Computed values

Compound; Symmetry; System; Theory; Remark; M_tot per cell [μ_B]; Largest local spin magnetic moment μ_spin [μ_B]
MgCd4ZnTe6; P3m1, no. 156; substitutional thallium on the cadmium site (site 3 of 4), 1 of 12 replaced; r2SCAN; doubtful; 0.333; 0.058